Calculated properties

thermal ALD cycle WCl5 / purge / Si2H6 / purge for W on W(110), doses: 10 Pa for 2 s then 100 Pa for 10 s, with 5 s purges
functional: a mean-field microkinetic model on optB88-vdW//rev-vdW-DF2 (worse than guessing on published processes)
remark: this model missed its lab check; some by-products' volatility is assumed; self-limited growth
net growth per cycle of tungsten at a deposition temperature of 300 °C: 1.9 atoms/nm²
net growth per cycle of tungsten at a deposition temperature of 400 °C: 4.6 atoms/nm²